DFT results

compound	symmetry	method	calculated band gap [eV]
Hf2SiGeO8	I-4m2	HISS	8.2
Bi$_2$STeCl$_2$	P3m1	optPBE-vdW	1.0